First-principles data

[r2SCAN meta-GGA] Ge1 Te1 (space group R3m), polar rhombohedral phase, (11-20)[-1101] shear, remaining stresses relaxed (remark: the structure may change to another form before the highest stress): lowest phonon frequency (over a small supercell's wavevectors without the translations, negative if imaginary, at 10.5% shear strain) = 0.88 THz
[r2SCAN meta-GGA] C1 W2 (space group P-31m), O interstitial migration, highest saddle point for diffusion in the (001) plane, O coordinated by 6 W and 2 C: Bader charge of O = -1.26 e, Bader volume of O = 8.3 Å³
[r2SCAN+rVV10] a 4-atom Al cluster on monolayer MoTe2, lowest heaped or upright form: shortest Al-Al distance within the cluster = 2.55 Å, shortest distance to a surface Te atom = 2.91 Å, net Bader charge on the cluster = 0.99 e, net Hirshfeld spin moment on the cluster = 1.2 μB, adhesion energy against the free cluster frozen in this shape (positive if bound) = 1.93 eV
[rev-vdW-DF2] SiH4* → SiH3* + H* on Ni/Si-terminated NiSi(111) with 0.6 iPr-dad per nm², 1.54 nm² cell, iPr-dad: 1,4-diisopropyl-1,4-diazabutadiene (remark: this method missed its lab check on clean surfaces' barriers; the clean surface's cell may differ in width; the clean surface's value is doubtful; it binds differently on the clean surface): energy of the transition state less that on the clean surface, both relative to the gas = -0.08 eV